rev-vdW-DF2//r²SCAN+rVV10 gives the reaction La(hfac)* + Cl* + Hhfac(g) → La(hfac)2* + HCl(g) at a top La atom (originally bonded to 8 Cl) on (10-10) LaCl3 (1.96 nm² cell) (remark: not checked against measurements) a ΔE of ligand uptake of -0.15 eV.
LAK on r²SCAN geometries predicts that a Ga atom (neighbours O at 1.86, 1.87 and 1.91 Å; H at 2.18 Å; nearest metal Ga at 3.07 Å; 1.7 Å from the defect) with the most spin in its sphere at an O vacancy holding one H (charge 0; as H on metal; the missing O was bonded to 3 Ga; nearest metals Ga at 1.7 Å, Ga at 1.8 Å, Ga at 2.0 Å, Ga at 3.2 Å and Ga at 3.5 Å) in amorphous Ga-Zn mixed oxide with a molar Ga-to-Zn ratio of 5:1 (remark: not checked against measurements; a learned potential made the glass; the isotropic part lacks core polarization; this form is never the stable one in HSE06) has an isotropic hyperfine coupling a_iso of gallium-69 of 2393 MHz, a principal value of A(⁶⁹Ga) with the smallest magnitude of 2332 MHz, an intermediate-magnitude principal value of the ⁶⁹Ga hyperfine tensor of 2333 MHz and a largest-magnitude principal value of the ⁶⁹Ga hyperfine tensor of 2515 MHz.
rev-vdW-DF2//r²SCAN+rVV10 predicts that the etch step F2(g) → F (near the surface, with no covalent bond to it) + F (on the site's own Si), with none of the surface's bonds parted, where F isn't free, but shares its unpaired electron with O, 2.1 Å away (the first reaction of F2 near the Si-O back bond of (*O)3SiF) on OH-covered SiO2 (101) surface (α-cristobalite model) with 4.9 (Si-O)3Si-OH groups per nm² (1.63 nm² cell) (remark: not checked against measurements) has a reactant adsorption energy before reaction (negative means binding) of -0.15 eV.
LDA gives polar orthorhombic (Pca21) HfO2 with Ca on 3.12% of the cation sites and compensating vacancies on 1.56% of the O sites ((001) film at +1% biaxial strain, one quasi-random Hf31CaO63 cell, single domain, axis 1 the long one and 3 along the polarization as counted from fluorite) (remark: not checked against measurements) a substrate-clamped piezoelectric constant d33,f in the out-of-plane direction of -4.29 pm/V.
PBEsol predicts that Li (Im-3m) (r2SCAN structure) has a resistivity–mean free path product, constant-λ approximation of 9.66 ×10⁻¹⁶ Ω m².
r2SCAN predicts that an O atom (bonded to 3 Ga; 2.57 Å from the defect) at an O vacancy holding two H (charge 0; as two H on metals; the missing O was bonded to 4 Ga; nearest metals Ga at 1.6 Å, Ga at 2.1 Å, Ga at 2.3 Å, Ga at 2.3 Å and Ga at 3.2 Å) in amorphous In-Ga mixed oxide with a molar In-to-Ga ratio of 1:2 (remark: not checked against measurements; a learned potential made the glass; with the core hole its sign may differ) has an O 1s binding energy shift in the initial-state approximation, relative to the O mean in the pristine film of 0.07 eV and an O 1s binding energy shift in the initial-state approximation, relative to the same atom without the defect of 0.02 eV.
transition-state theory on rev-vdW-DF2//r²SCAN+rVV10 gives the reaction Si2H6(g) + H* → SiH3* + SiH4(g) (exchange with a surface group; the two bonds swap partners) at a surface Ge atom next to Ge on H-covered Si(001)-2×1 (2.36 nm² cell) (remark: not checked against measurements) a log10 of the rate in s⁻¹ per unoccupied site for gas-phase reactant at 1 Torr crossing the barrier at 400 °C of -10.4, a log10 of the rate in s⁻¹ per unoccupied site for gas-phase reactant at 1 Torr crossing the barrier at 600 °C of -7.2, a log10 of the rate in s⁻¹ per unoccupied site for gas-phase reactant at 1 Torr crossing the barrier at 800 °C of -5.2, a log10 of the rate in s⁻¹ per unoccupied site for gas-phase reactant at 1 Torr crossing the barrier at 1000 °C of -3.8, a log10(k/s⁻¹) from the adsorbed state at 400 °C of -2.0 and a log10(k/s⁻¹) from the adsorbed state at 600 °C of 1.6.
PBE0-D3(BJ) predicts that gaseous La(OMe)3 has a coordination bond length La-O, central atom to ligand of 2.146 Å, an IAO net atomic charge on the central lanthanum atom of 1.27 e and a net Bader charge on the La center of 2.17 e.
HSE06 on r²SCAN geometries gives an O atom (bonded to 1 In and 2 Zn; 3.02 Å from the defect) at an O vacancy holding one H (charge +1; as H on metal; the missing O was bonded to 1 In, 1 Ga and 2 Zn; nearest metals Zn at 1.8 Å, Zn at 2.1 Å, In at 2.5 Å, Ga at 2.9 Å and Zn at 3.4 Å) in a-In–Ga–Zn–O with cation ratio In:Ga:Zn = 4:2:3 (remark: such values missed their lab check; a learned potential made the glass; the sign means little, as η is near 1) a C_Q (e²qQ/h) of ¹⁷O of 4.59 MHz.
LDA gives wz-AlN:Ca,Hf with 16.7% Ca and 16.7% Hf as percentages of all cation sites ((0001) film at -2% biaxial strain, one quasi-random Al32Ca8Hf8N48 cell) (remark: not checked against measurements) a unit-cell dimension a of 3.212 Å and a unit-cell dimension along the c axis of 5.195 Å.
transition-state theory on r²SCAN+rVV10 predicts that tricarbonyl(trimethylenemethane)ruthenium adsorbed on a full inhibitor layer of pyridine (bound by pyridine → C5H4N* + ½ H2; 4.6 per nm²), less one molecule per cell, on bare molybdenum(110) (1.54 nm² cell) (remark: not checked against measurements; with estimated vibrations) has an Arrhenius Ea for molecular desorption at 250 °C of 0.47 eV, a log10 of the desorption prefactor of the molecularly adsorbed species in s⁻¹ at 250 °C of 17.6, a base-10 logarithm of the rate constant for desorption of the intact molecule in s⁻¹ at 150 °C of 11.9 and a base-10 logarithm of the rate constant for desorption of the intact molecule in s⁻¹ at 250 °C of 13.0.
PBEsol predicts that W_3 cluster on the clean TiC(100) surface (lowest form found, unreacted with the surface) (remark: the same calculation in r2SCAN+rVV10 missed its lab check; rests on an intact structure that is metastable against reacting with the surface) has an energy per atom to break the cluster up completely into isolated adatoms on the surface of 0.71 eV, a detachment energy of one atom to an isolated adatom of 1.71 eV, a formation energy per atom with respect to bulk metal of 2.52 eV and an energy released per atom on forming the adsorbed cluster from free gas-phase atoms (positive if exothermic) of 6.62 eV.
RPBE//r²SCAN+rVV10 gives the reaction Ni* + HfCl4(g) → [1 Hf in Ni's place, with 2 Cl adsorbed]* + NiCl2(g) at a top Ni atom (originally bonded to 5 O) on bare NiO(100) surface (1.38 nm² cell) (remark: not checked against measurements) a ΔE of the conversion reaction of -0.82 eV.
HSE06 on r²SCAN geometries predicts that the 30° Shockley partial dislocation in gallium(III) antimonide (F-43m, cubic) (Burgers vector 1/6⟨112⟩, line along ⟨110⟩, glide plane (111), core structure: glide set, with its core atoms paired along the line, dipole array with cores 21 Å apart) (remark: not checked against measurements) has an average line energy of the Ga- and Sb-terminated dislocation cores, sum of core, elastic strain and fault terms of 0.315 eV/Å.
rev-vdW-DF2 predicts that a 3-layer stack of InSe in AbbA BccB CaaC stacking (sites lettered from the bottom, anions in capitals, in an applied vertical field D/ε0, positive upward, atoms held fixed) (remark: not checked against measurements) has an out-of-plane electronic polarisability per unit area over ε_0 (gradient of the potential step against field) of 22.41 Å.
transition-state theory on optB88-vdW//r²SCAN+rVV10 predicts that the reaction HfCp(NMe2)3 → C11H22HfN3* + H* (by C-H scission; HfCp(NMe2)3 = (cyclopentadienyl)tris(dimethylamido)hafnium) at a full inhibitor layer of HCOOH (bound by HCOOH → CHO2* + ½ H2; 7.6 per nm²), less one molecule per cell, on bare Ru(0001) (1.57 nm² cell, gas at 10 Pa) (remark: not checked against measurements; an unconfirmed saddle; the inhibitors move aside, over an unknown barrier; with estimated vibrations) has an Arrhenius activation energy of the surface reaction starting from the adsorbed state at 250 °C of 0.83 eV, a log10(k/s⁻¹) from the adsorbed state at 250 °C of 0.3 and a log10 of the reaction probability at 250 °C of -8.3.